Calculated properties

Formula & System & Functional & Remark & Ea,des of the gaseous product at 250 °C (Arrhenius) [eV] & Common logarithm of k_des in s⁻¹ for the volatile product at 250 °C \\
\hline
amorphous SiO2 surface bearing 4.1 OH groups per nm² & reaction O-H* + HfCp(OMe)3 → O-Hf(C5H5)(OMe)2* + MeOH (HfCp(OMe)3 = (cyclopentadienyl)trimethoxohafnium), 1.45 nm² surface unit cell, gas-phase pressure of 10 Pa & transition-state theory on optB88-vdW//r2SCAN+rVV10 & not checked against measurements; one patch of a glass that a learned potential made; the slab has a lower form & 0.52 & 11.9 \\
amorphous Si3N4, surface groups: 4.3 NH2/nm² + 4.3 NH/nm² & reaction Mo(cht)(CO)3 → Mo(cht)(CO)2* + CO (Mo(cht)(CO)3 = tricarbonyl(cycloheptatriene)molybdenum) at a full inhibitor layer of butanal (bound by butanal → C4H8O*; 0.9 per nm²), 1.16 nm² surface unit cell, gas-phase pressure of 10 Pa & transition-state theory on HSE06-D3(BJ)//r2SCAN+rVV10 & not checked against measurements; its edge-sharing tetrahedra may be unusually reactive; one patch of a glass that a learned potential made; the slab has a lower form; with estimated vibrations & 0.17 & 12.0 \\